First-principles data

Compound  Symmetry  Case  Theory  Remark  ²⁷Al isotropic hyperfine coupling constant [MHz]  ²⁷Al anisotropic hyperfine constant b (A∥ = a + 2b) [MHz]
aluminum nitride  -  missing Al atom paired with substitutional Y on the Al site, charge -1, spin 1, about Cs symmetry, nucleus: Al with 4 N at 1.87 to 1.89 Å, 1.88 Å from the atom with the most spin, mean of 2 alike  DD-PBE0 on HSE06 geometries  the isotropic part lacks core polarization  -11.5  0.80
α-aluminum oxide  R-3c  native O interstitial paired with substitutional Y on the Al site, charge -1, spin 1/2, about C1 symmetry, nucleus: Al with 6 O at 1.84 to 2.04 Å, 1.9 Å from the atom with the most spin  DD-PBE0 on HSE06 geometries  this charge is never the stable one; the isotropic part lacks core polarization  -12.3  0.73
β-silicon nitride  -  substitutional Al on the Si site paired with substitutional Al on the Si site, charge -1, spin 1/2, about Cs symmetry, nucleus: Al with 4 N at 1.81 to 1.87 Å, part of the defect, 1.87 Å from the atom with the most spin, mean of 2 alike  DD-PBE0 on HSE06 geometries  the isotropic part lacks core polarization  -23.5  0.50